First-principles data

We ran HSE06-D3(BJ)//r2SCAN+rVV10 on methylsilane adsorbed on dried non-crystalline SiO2 featuring exposed, strained Si sites and free OH groups at an areal density of 1.4 nm⁻² (1.45 nm² surface unit cell) (remark: not checked against measurements; one patch of a glass that a learned potential made; the slab has a lower form) and found that its non-dissociative adsorption energy (negative if bound) is -0.52 eV. We ran rev-vdW-DF2//r2SCAN+rVV10 on MoCl5 adsorbed on a full inhibitor layer of trichloro(propyl)silane (bound by Si(nPr)Cl3 → SiC3H7Cl2* + Cl*; 1.7 per nm²), less one molecule per cell, on TiN (100), bare (1.78 nm² surface unit cell) (remark: not checked against measurements; its electronic state is in doubt) and found that its non-dissociative adsorption energy (negative if bound) is -5.04 eV. We ran optB88-vdW//r2SCAN+rVV10 on bis(2,4-dimethylpentadienyl)ruthenium adsorbed on a full inhibitor layer of aniline (bound by aniline → C6H6N* + ½ H2; 1.9 per nm²) on clean Ru(0001) (1.57 nm² surface unit cell) (remark: not checked against measurements) and found that its non-dissociative adsorption energy (negative if bound) is -1.17 eV. We ran rev-vdW-DF2//r2SCAN+rVV10 on HfCl4 adsorbed on a full inhibitor layer of butyl(dimethylamino)dimethylsilane (bound by SiMe2(nBu)(NMe2) → SiC8H20N* + ½ H2; 1.3 per nm²), less one molecule per cell, on clean Cu(111) (1.48 nm² surface unit cell) (remark: not checked against measurements) and found that its non-dissociative adsorption energy (negative if bound) is -1.05 eV. When tricarbonyl(trimethylenemethane)ruthenium adsorbed on a full inhibitor layer of butanethiol (bound by BuSH → C4H9* + S* + ½ H2; 2.7 per nm²), less one molecule per cell, on clean W(110) (1.48 nm² surface unit cell) is calculated with r2SCAN+rVV10 (remark: not checked against measurements; the inhibitors move aside, over an unknown barrier), the non-dissociative adsorption energy (negative if bound) is -4.01 eV. When MoO2Cl2 adsorbed on a-WO3 surface (4.1 OH nm⁻²) representing the native oxide of tungsten (1.46 nm² surface unit cell) is calculated with optB88-vdW//r2SCAN+rVV10 (remark: not checked against measurements; one patch of a glass that a learned potential made), the non-dissociative adsorption energy (negative if bound) is -0.76 eV. We ran HSE06-D3(BJ)//r2SCAN+rVV10 on tricarbonyl(trimethylenemethane)ruthenium adsorbed on a full inhibitor layer of ethanol (bound by EtOH + OH* → C2H5O* + H2O; 4.7 per nm²), less one molecule per cell, on a-Ta2O5 with a surface OH coverage of 4.7 per nm² (1.27 nm² surface unit cell) (remark: not checked against measurements; one patch of a glass that a learned potential made; the slab has a lower form) and found that its non-dissociative adsorption energy (negative if bound) is -0.71 eV. When TiCl4 adsorbed on amorphous TiO2 with 4.1 OH per nm² (1.46 nm² cell) is calculated with HSE06-D3(BJ)//r2SCAN+rVV10 (remark: not checked against measurements; one patch of a glass that a learned potential made; the adsorbed molecule has a nearly broken bond), the non-dissociative adsorption energy (negative if bound) is -1.80 eV. When (dimethylamino)trimethylsilane adsorbed on clean Co(0001) (0.84 nm² surface unit cell) is calculated with optB88-vdW//r2SCAN+rVV10 (remark: not checked against measurements), the non-dissociative adsorption energy (negative if bound) is -0.97 eV. We ran HSE06-D3(BJ)//r2SCAN+rVV10 on bis(ethylcyclopentadienyl)ruthenium adsorbed on a-HfO2 with a surface OH coverage of 6.7 per nm² (1.19 nm² surface unit cell) (remark: not checked against measurements; crowded by its periodic images; one patch of a glass that a learned potential made) and found that its non-dissociative adsorption energy (negative if bound) is -1.65 eV. We ran r2SCAN+rVV10 on MoCl5 adsorbed on a full inhibitor layer of ethanethiol (bound by EtSH → C2H5S* + ½ H2; 5.9 per nm²) on clean Mo(110) (1.54 nm² surface unit cell) (remark: not checked against measurements; the adsorbed precursor is ionized, so this holds only at about one per cell) and found that its non-dissociative adsorption energy (negative if bound) is -2.60 eV. We ran HSE06-D3(BJ)//r2SCAN+rVV10 on MoO2Cl2 adsorbed on a full inhibitor layer of aniline (bound by aniline + OH* → C6H6N* + H2O; 4.5 per nm²), less one molecule per cell, on amorphous Al2O3 with 7.2 OH per nm² (1.11 nm² cell) (remark: not checked against measurements; one patch of a glass that a learned potential made; the slab has a lower form) and found that its non-dissociative adsorption energy (negative if bound) is -0.57 eV. We ran optB88-vdW//r2SCAN+rVV10 on SiH4 adsorbed on amorphous Si2N2O slab bearing NH2 (1.7 nm⁻²), OH (3.4 nm⁻²) and NH (3.4 nm⁻²) (1.18 nm² surface unit cell) (remark: not checked against measurements; one patch of a glass that a learned potential made; the slab has a lower form) and found that its non-dissociative adsorption energy (negative if bound) is -0.35 eV. When (benzene)(1,3-cyclohexadiene)ruthenium adsorbed on a full inhibitor layer of acetylacetone (enol) (bound by Hacac + NH2* → C5H7O2* + NH3; 3.4 per nm²) on amorphous Si3N4 with surface densities of 4.3 NH2 and 4.3 NH per nm² (1.16 nm² surface unit cell) is calculated with optB88-vdW//r2SCAN+rVV10 (remark: not checked against measurements; one patch of a glass that a learned potential made; the slab has a lower form), the non-dissociative adsorption energy (negative if bound) is -0.76 eV. When SiH3(NSi2H6) adsorbed on Si(100) (2×1) reconstructed surface with every dimer atom capped by one H (1.18 nm² surface unit cell) is calculated with ωB97M-V//r2SCAN+rVV10 (remark: not checked against measurements), the non-dissociative adsorption energy (negative if bound) is -0.58 eV. We ran optB88-vdW//r2SCAN+rVV10 on tetrakis(dimethylamido)hafnium adsorbed on bare NiAl(110) (0.92 nm² cell) (remark: not checked against measurements; crowded by its periodic images) and found that its non-dissociative adsorption energy (negative if bound) is -2.37 eV. We ran r2SCAN+rVV10 on tetrakis(dimethylamido)hafnium adsorbed on a full inhibitor layer of butylphosphonic acid (bound by BuPO3H2 + OH* → PC4H10O3* + H2O; 4.5 per nm²) on hydroxylated monoclinic ZrO2(-111), with 4.5 bridging OH per nm² (1.33 nm² cell) (remark: not checked against measurements; the reference layer relaxed to a lower form) and found that its non-dissociative adsorption energy (negative if bound) is -0.77 eV. When tricarbonyl(trimethylenemethane)ruthenium adsorbed on a full inhibitor layer of aniline (bound by aniline + OH* → C6H6N* + H2O; 4.2 per nm²), less one molecule per cell, on Cu2O(100) with bridging OH at an areal density of 5.6/nm², standing in for copper's native oxide (1.43 nm² surface unit cell) is calculated with rev-vdW-DF2//r2SCAN+rVV10 (remark: not checked against measurements), the non-dissociative adsorption energy (negative if bound) is -0.48 eV. When Mo(CO)6 adsorbed on amorphous MoO3 slab with a surface OH density of 4.1 per nm², modeling the native oxide on molybdenum (1.46 nm² surface unit cell) is calculated with HSE06-D3(BJ)//r2SCAN+rVV10 (remark: not checked against measurements; one patch of a glass that a learned potential made), the non-dissociative adsorption energy (negative if bound) is -0.68 eV. We ran optB88-vdW//r2SCAN+rVV10 on tetrakis(dimethylamido)hafnium adsorbed on a full inhibitor layer of aniline (bound by aniline → aniline*; 1.8 per nm²) on clean Pt(111) (1.67 nm² surface unit cell) (remark: not checked against measurements) and found that its non-dissociative adsorption energy (negative if bound) is -1.30 eV. We ran optB88-vdW//r2SCAN+rVV10 on HfCl4 adsorbed on a full inhibitor layer of acetylacetone (enol) (bound by Hacac → C5H7O2* + H*; 2.6 per nm²) on bare C54-phase TiSi2(001) (1.57 nm² surface unit cell) (remark: not checked against measurements; the slab has a lower form) and found that its non-dissociative adsorption energy (negative if bound) is -0.54 eV.